Computed values

With rev-vdW-DF2, we obtain for GeSi2O6 (C2, no. 5) an electron effective mass of 0.51 m_e. Calculations on trigermanium tetranitride (I-43d, no. 220) with rev-vdW-DF2 yield an electron effective mass of 0.20 m_e. Calculations on lanthanum orthoniobate (P-4m2, no. 115) with GGA-PBE (remark: doubtful) yield an electron effective mass of 0.68 m_e. With RPBE, we obtain for chalcopyrite-type zinc silicon diphosphide (remark: doubtful) an electron effective mass of 0.35 m_e. As measured, it has an electron mass of 0.4 m_e (single crystal). Calculations on calomel (mercury monochloride) (-1% biaxial strain in the (100) plane) with r²SCAN yield an electron effective mass of 0.54 m_e. Calculations on an atomically thin sheet of In8Te2Se5S (-1.5% uniaxial strain in its plane, at right angles to a shortest lattice vector) with PBE+D3(BJ) yield an electron effective mass of 0.18 m_e. Calculations on CdZnS2 (R3m) with r²SCAN yield an electron effective mass of 0.17 m_e. With rSCAN, we obtain for GeO (Pnma) an electron effective mass of 0.55 m_e.